DFT results

Zn2PbTe4 in Fmm2, No. 42
functional: DFT (r2SCAN)
unit-cell edge length a: 8.515 Å
unit cell dimension b: 8.529 Å
length of lattice vector c: 12.57 Å
theoretical density: 6.170 g/cm3
⟨d_NN⟩: 2.692 Å
Pb–neighbour distance averaged over the 4 closest atoms: 2.928 Å

TaPd in P4/nmm, No. 129, substitutional aluminum impurity at the tantalum site (AlTa), 1-in-16 replacement
functional: DFT (r2SCAN)
unit-cell edge length a: 3.269 Å
length of lattice vector c: 6.092 Å
⟨d_NN⟩ (dopant site, 14-fold coordination): 2.951 Å
volumetric strain based on volume per atom: -0.698 %

Nb8Ge in Fmmm
functional: DFT (r2SCAN)
unit-cell edge length a: 4.639 Å
unit cell dimension b: 9.814 Å
length of lattice vector c: 13.99 Å

Sc5PBi4 in Immm, No. 71
functional: DFT (r2SCAN)
unit-cell edge length a: 4.099 Å
unit cell dimension b: 5.913 Å
length of lattice vector c: 20.99 Å
theoretical density: 7.126 g/cm3
⟨d_NN⟩: 2.883 Å
Bi–neighbour distance averaged over the 6 closest atoms: 2.983 Å

La2PdSi3 in Fmmm, No. 69, substitutional barium impurity at the lanthanum site (BaLa) (next to 4 Pd and 8 Si), 1-in-8 replacement
functional: DFT (r2SCAN)
unit-cell edge length a: 8.349 Å
unit cell dimension b: 8.919 Å
length of lattice vector c: 14.46 Å
⟨d_NN⟩ (dopant site, 12-fold coordination): 3.342 Å
volumetric strain based on volume per atom: 1.643 %

Zn7S4Te3 in R3m, I substituting for Te (site 1 of 3), 1 in 9
functional: DFT (r2SCAN)
unit-cell edge length a: 4.052 Å
length of lattice vector c: 69.73 Å
⟨d_NN⟩ (dopant site, 4-fold coordination): 2.830 Å
volumetric strain based on volume per atom: 1.468 %

HfTiSe2Te2 in P3m1, No. 156, substitutional antimony impurity at the tellurium site (SbTe) (site 1 of 4), 1-in-12 replacement
functional: r²SCAN+D3(BJ)
unit-cell edge length a: 3.738 Å
length of lattice vector c: 25.86 Å
⟨d_NN⟩ (dopant site, 3-fold coordination): 2.861 Å
volumetric strain based on volume per atom: -0.480 %

manganese mononitride in I4/m, No. 87
functional: DFT (PBEsol)
unit-cell edge length a: 7.432 Å
length of lattice vector c: 2.995 Å
theoretical density: 5.537 g/cm3
⟨d_NN⟩: 1.796 Å
shortest interatomic distance: 1.796 Å

germanium diiodide in R-3m, No. 166
functional: r²SCAN+rVV10
unit-cell edge length a: 4.222 Å
length of lattice vector c: 62.15 Å

Y2Pd4GaSn3 in C222, No. 21, substitutional copper impurity at the palladium site (CuPd) (site 2 of 3), 1-in-12 replacement
functional: DFT (r2SCAN)
unit-cell edge length a: 6.186 Å
unit cell dimension b: 6.162 Å
length of lattice vector c: 10.85 Å
⟨d_NN⟩ (dopant site, 4-fold coordination): 2.584 Å
volumetric strain based on volume per atom: -0.412 %

orthorhombic SrCuO2, substitutional zinc impurity at the copper site (ZnCu), 1-in-8 replacement
functional: DFT (PBEsol)
unit-cell edge length a: 3.565 Å
unit cell dimension b: 16.06 Å
length of lattice vector c: 3.937 Å
⟨d_NN⟩ (dopant site, 4-fold coordination): 1.964 Å
volumetric strain based on volume per atom: 0.539 %

AlB2-type YB2 in P6/mmm, Pt substituting for Y, 1 in 18
functional: DFT (PBEsol)
unit-cell edge length a: 3.247 Å
length of lattice vector c: 3.814 Å
⟨d_NN⟩ (dopant site, 12-fold coordination): 2.681 Å
volumetric strain based on volume per atom: -1.899 %

Zn4SSe3 in Amm2, No. 38
functional: DFT (r2SCAN)
unit-cell edge length a: 3.957 Å
unit cell dimension b: 7.918 Å
length of lattice vector c: 11.19 Å

TaW6 in R-3, No. 148
functional: DFT (r2SCAN)
unit-cell edge length a: 11.89 Å
length of lattice vector c: 2.766 Å
theoretical density: 18.88 g/cm3
⟨d_NN⟩: 2.737 Å
shortest interatomic distance: 2.733 Å

Ba2LaAg5S6 in C2/m, No. 12, substitutional bromine impurity at the sulfur site (BrS) (next to 5 Ag), 1-in-12 replacement
functional: DFT (r2SCAN)
unit-cell edge length a: 14.15 Å
unit cell dimension b: 4.284 Å
length of lattice vector c: 11.35 Å
⟨d_NN⟩ (dopant site, 5-fold coordination): 3.038 Å
volumetric strain based on volume per atom: 2.233 %

YScN2 in P-3m1, No. 164, substitutional phosphorus impurity at the nitrogen site (PN) (next to 6 Y), 1-in-24 replacement
functional: DFT (r2SCAN)
unit-cell edge length a: 3.350 Å
length of lattice vector c: 16.43 Å
⟨d_NN⟩ (dopant site, 6-fold coordination): 2.554 Å
volumetric strain based on volume per atom: 2.311 %